- rhombohedral HfTaGaC in R3m: PBEsol density 12.35 g/cm³, D(E_F) 0.28 per eV per atom
- orthorhombic HgCdAsBr in Pmma: r²SCAN+D4 density 6.28 g/cm³, E_hull (compound itself excluded from the hull) 11 meV/atom
- CuCo2O4H in R-3m: r²SCAN+rVV10 density 5.95 g/cm³, E_hull (compound itself excluded from the hull) 0 meV/atom, cohesion energy 4.70 eV per atom
- orthorhombic CmPt in Cmcm: r²SCAN density 15.88 g/cm³, E_hull (compound itself excluded from the hull) -97 meV/atom, cohesion energy 5.96 eV per atom, D(E_F) 0.60 per eV per atom
- hexagonal Mg₂Ni, without spin polarization: r²SCAN density 3.55 g/cm³, cohesion energy 2.81 eV per atom, D(E_F) 0.47 per eV per atom; vs measured: Mg2Ni (Mg2Ni type, P6222): density 3.46 g/cm³
- monoclinic PdRhSe₄ in P2/m: r²SCAN density 7.20 g/cm³, cohesion energy 3.67 eV per atom, D(E_F) 0.27 per eV per atom
- hexagonal Zr₃Co₃Zn₃H₂ in P-62m: r²SCAN density 7.45 g/cm³, E_hull (compound itself excluded from the hull) 68 meV/atom, cohesion energy 3.97 eV per atom, D(E_F) 0.60 per eV per atom
- tetragonal CaFeGe in P4/nmm: r²SCAN+rVV10 density 4.71 g/cm³, E_hull (compound itself excluded from the hull) 108 meV/atom, cohesion energy 4.14 eV per atom, D(E_F) 0.02 per eV per atom
- orthorhombic La₂Rh₃Ge₅ in Ibam: r²SCAN density 8.37 g/cm³, E_hull (compound itself excluded from the hull) -5 meV/atom, cohesion energy 5.25 eV per atom, D(E_F) 0.53 per eV per atom
- tetragonal LiSrVS₄ in I-4: PBE density 2.70 g/cm³, E_hull (compound itself excluded from the hull) 39 meV/atom, cohesion energy 4.25 eV per atom
- cubic Lu₂SnS₄ in Fd-3m: r²SCAN density 5.40 g/cm³, E_hull (compound itself excluded from the hull) 76 meV/atom, cohesion energy 5.12 eV per atom
- monoclinic KCr₅Te₄Se₄ in C2/m: r²SCAN density 5.48 g/cm³, cohesion energy 3.44 eV per atom
- hexagonal Hg in P6₃/mmc, without spin polarization: r²SCAN density 11.87 g/cm³, cohesion energy 0.47 eV per atom, D(E_F) 0.041 per eV per atom; vs measured: Hg (rhombohedral, R-3m): density 14.2 g/cm³ (220 K); Hg (solid, R-3m): cohesive energy 0.67 eV per atom (0 K)
- Tl2AgAsSe4 in I-42m: r²SCAN+rVV10 density 7.06 g/cm³, E_hull (compound itself excluded from the hull) 16 meV/atom, cohesion energy 2.97 eV per atom
- tetragonal CsLi₃Zn₂Se₄ in I-4m2: r²SCAN density 4.29 g/cm³, E_hull (compound itself excluded from the hull) 12 meV/atom, cohesion energy 3.07 eV per atom
- rhombohedral Ba₂AuO₂Br in R-3m: r²SCAN+rVV10 density 6.08 g/cm³, cohesion energy 4.79 eV per atom
- tetragonal Zr₄Ta₂N₃ in P4mm: PBEsol density 9.88 g/cm³, D(E_F) 0.68 per eV per atom
- rhombohedral Li₆UO₆ in R-3m: r²SCAN density 4.20 g/cm³, E_hull (compound itself excluded from the hull) -25 meV/atom, cohesion energy 5.03 eV per atom
- monoclinic Mn₂FeO₆ in P2: r²SCAN+U density 5.18 g/cm³, E_hull (compound itself excluded from the hull) 84 meV/atom
- Cs3Sn2HO3 in P-3m1: vdW-DF3-opt2 density 4.46 g/cm³, E_hull (compound itself excluded from the hull) 115 meV/atom
- monoclinic Co₂V₂O₇ in C2/m: PBE density 4.13 g/cm³, E_hull (compound itself excluded from the hull) 58 meV/atom, cohesion energy 5.61 eV per atom
- rhombohedral La₄Eu₃Rh₄Te₅ in R-3m: PBE density 7.16 g/cm³, E_hull (compound itself excluded from the hull) 16 meV/atom, D(E_F) 0.37 per eV per atom
- monoclinic BaAgFe₄O₈ in C2/m: r²SCAN+U density 5.15 g/cm³
- La3Cu2AuBi4 in I-42d: PBE density 9.75 g/cm³, E_hull (compound itself excluded from the hull) 3 meV/atom, cohesion energy 4.01 eV per atom, D(E_F) 0.02 per eV per atom
- OsC3O3I2 in C2/m: r²SCAN+D3 density 4.44 g/cm³, E_hull (compound itself excluded from the hull) 29 meV/atom
- monoclinic PbSnSeS in P2₁/m: r²SCAN+rVV10 density 6.81 g/cm³, E_hull (compound itself excluded from the hull) 33 meV/atom, cohesion energy 3.65 eV per atom
- VIr in Pmma: PBE density 14.50 g/cm³, E_hull (compound itself excluded from the hull) 56 meV/atom, cohesion energy 6.83 eV per atom, D(E_F) 1.37 per eV per atom
- hexagonal Mn₃Ge₂Sb in P6₃/mmc: r²SCAN density 6.62 g/cm³, cohesion energy 3.46 eV per atom, D(E_F) 0.333 per eV per atom
- rhombohedral YBiTe₃ in R-3m: r²SCAN+rVV10 density 6.46 g/cm³, E_hull (compound itself excluded from the hull) 43 meV/atom, cohesion energy 3.82 eV per atom; vs measured: YBiTe3 (Bi2Te2S type, R-3m): density 6.78 g/cm³ (directly measured density)
- ZrIrSn in P-62m: PBE density 11.39 g/cm³, E_hull (compound itself excluded from the hull) 17 meV/atom, cohesion energy 6.29 eV per atom, D(E_F) 0.16 per eV per atom
- tetragonal Ca₂CoSi₂O₇ in P-42₁m: r²SCAN+U density 3.33 g/cm³, E_hull (compound itself excluded from the hull) 15 meV/atom
- LiMnTe2 in P3m1: r²SCAN density 4.32 g/cm³, E_hull (compound itself excluded from the hull) 175 meV/atom, cohesion energy 2.91 eV per atom, D(E_F) 0.46 per eV per atom